crystal, symmetry, system, theory, strain perpendicular to the (0001) plane [%]
Sn3SeTe2, P-3m1, -1.2% biaxial strain in the (0001) plane, GGA-PBEsol, 1.308
Ge2C3, R3m, -2% biaxial strain in the (0001) plane, rVV10, 0.345
InGaSSe, P3m1, +2.4% biaxial strain in the (0001) plane, PBE+D3(BJ), -1.645
ordered Hf₀.₅Zr₀.₅C, R-3m, (0001)-plane biaxial strain: -2%, GGA-PBEsol, 1.141
ordered Sn₀.₁₂₅Si₀.₈₇₅C, P3m1, (0001)-plane biaxial strain: +2.4%, r²SCAN, -0.470
C1 Ca1 F1 K1 O3, P-6m2, (0001)-plane biaxial strain: -3.6%, GGA-PBEsol, 1.911
Mg2 O6 Si1 Sn1, R3, (0001)-plane biaxial strain: -1.5%, GGA-PBE, 0.818
Mo2 Re2 S7 Se1, P3m1, (0001)-plane biaxial strain: +3%, PBE+D3(BJ), -1.666
Mo1 S3 Se1 Ta1, P3m1, (0001)-plane biaxial strain: +2%, PBE+D3(BJ), -0.591
Hf2 Se3 Te3 Zr1, P3m1, (0001)-plane biaxial strain: -0.5%, PBE+D3(BJ), 0.197
YRu3SnSi, P-6m2, +1.2% biaxial strain in the (0001) plane, GGA-PBE, -0.919
In2 S6 Zn3, P3m1, (0001)-plane biaxial strain: +2.4%, PBE+D3(BJ), -2.121